Simulation summary

HSE06-D3(BJ)//r2SCAN+rVV10 gives the etch step (*Ge)2GeBr2 + HBr(g) → (*Ge)GeBr3 + *GeH (HBr breaking the Ge-Ge back bond; once the site has reacted with 1 Br2) on dimerized Ge(100)-(2×1) with one terminal Ge-Br bond per dimer atom (simulation box with 1.28 nm² in-plane area) (remark: not checked against measurements; includes the strain of a crowded layer; one ligand starts as a bridge to another atom) a reactant adsorption energy (negative if bound) of -0.24 eV and a ΔE<sub>rxn</sub> (separated reactants → product, best site found) of 0.62 eV.